First-principles data

compound & space group & case & theory & remark & result \\
\hline
NiPd & P4/mmm & 3 + 3 superlattice & PBEsol & - & resistivity times mean free path, ρλ (mean over directions) 5.879 10⁻¹⁶ Ω m²; resistivity times mean free path, ρλ (in the basal plane) 5.449 10⁻¹⁶ Ω m²; resistivity times mean free path, ρλ (along c) 6.983 10⁻¹⁶ Ω m² \\
Cl$_4$Sn & P2/c & - & r2SCAN+D3(BJ) & - & lattice constant a 6.306 Å; lattice constant b 7.192 Å; lattice constant c 6.183 Å; density 3.257 g/cm³; mean distance to the nearest neighbour 2.396 Å; β of the conventional cell 108.7 ° \\
MoNbS$_2$Se$_2$ & P3m1 & 4 + 4 superlattice & PBE+D3(BJ) & - & density 5.956 g/cm³; mean distance to the nearest neighbour 2.496 Å; lattice constant a 3.282 Å; lattice constant c 24.57 Å; mean distance from S to its 3 nearest neighbours 2.445 Å; mean distance from Se to its 3 nearest neighbours 2.546 Å \\
SSeZr & - & atomically thin sheet, two layers, parallel, Se over Se & HSE06 & doubtful & electron affinity 4.95 eV \\
GaInSeTe & - & atomically thin sheet & optB88-vdW & doubtful & electron affinity 4.50 eV \\
hexagonal GeMnNi & - & - & PBE & - & formation energy -0.22 eV/atom \\
AsCoPdSb & Pmm2 & - & WC & doubtful: it includes the strain energy of another functional's geometry & formation energy -0.24 eV/atom \\
S$_2$W & - & atomically thin sheet, two layers, turned 180°, S over W & HSE06 & - & computed smallest direct gap 2.387 eV \\
Bi$_2$Se$_2$Te & - & atomically thin sheet, two layers, parallel, Se over Te & vdW-DF-cx & - & binding energy of the two layers 0.399 J/m² \\
Li2CuHgSb2 & P3m1 & 3 + 3 superlattice & PBEsol & - & volume 20.4 Å³/atom \\
GdScO3 & P3m1 & 3 + 3 superlattice & PBE & - & net magnetic moment 1.40 μB/atom \\
SScSeTl & P2/m & 1 + 1 superlattice & PBE & - & mean electron effective mass 0.82 m_e \\
MnRuO3 & R3c & - & r2SCAN & doubtful: it includes the strain energy of another functional's geometry & formation energy -1.50 eV/atom \\
GaInS$_2$ & - & atomically thin sheet, two layers, parallel, S over S & LDA & doubtful & electron affinity 5.08 eV \\
TiTaRu2 & P4/mmm & - & LDA & - & computed band gap 0.00 eV \\
zinc-blende GeSi & F-43m & 1 + 1 superlattice & GFN1-xTB (tight binding) & - & volume 23.1 Å³/atom \\
CdMnS$_2$ & P3m1 & - & PBE & - & net magnetic moment 1.25 μB/atom \\
Bi$_2$GeSeTe$_3$ & - & atomically thin sheet & PBEsol & doubtful & electron affinity 3.96 eV \\
MoSeTe & - & atomically thin sheet, two layers, turned 180°, Se over Mo & PBE+D3(BJ) & - & lattice constant a 3.389 Å; mean distance to the nearest neighbour 2.599 Å; height between the outermost atoms 10.11 Å; spacing of the two layers' centres 6.614 Å \\
CoGe$_2$LaNi & P4/nmm & 1 + 1 superlattice & vdW-DF-C09 & - & volume 17.0 Å³/atom \\
TiNbCo2Pt2Al2 & Pmmm & 2 + 2 superlattice & MACE-MPA-0 (machine-learned potential) & - & formation energy -0.58 eV/atom \\
GeSi$_3$ & P3m1 & - & HSE06 & - & computed band gap 0.99 eV \\
TaTiNb2Re4 & P21/m & 2 + 2 superlattice & r2SCAN & - & formation energy -0.27 eV/atom \\
AsCdIZn & R3m & - & PBEsol & - & lattice constant a 4.430 Å; lattice constant c 21.39 Å; density 5.204 g/cm³; mean distance to the nearest neighbour 2.525 Å; mean distance from Zn to its nearest neighbour 2.337 Å \\